Calculated properties

compound & space group & method & result \\
\hline
Cs$_2$SnSb$_2$S$_6$ & P$\bar{3}$ & the study of doping limits (r2SCAN, against HSE06's band edges) & CBM energy minus n-type Fermi-level pinning energy 0.018 eV \\
ordered ZnTe$_{0.2}$S$_{0.8}$ & I$\bar{4}$m2 & the study of doping limits (r2SCAN+rVV10, against HSE06's band edges) & CBM energy minus n-type Fermi-level pinning energy 0.37 eV; p-type pinning energy relative to the VBM -0.65 eV \\
perovskite lanthanum tungsten nitride & - & the study of doping limits (r2SCAN, against HSE06's band edges) & CBM energy minus n-type Fermi-level pinning energy -0.439 eV \\
defect chalcopyrite mercury gallium telluride & - & the study of doping limits (r2SCAN+rVV10, against HSE06's band edges) & CBM energy minus n-type Fermi-level pinning energy 0.32 eV; p-type pinning energy relative to the VBM 0.16 eV \\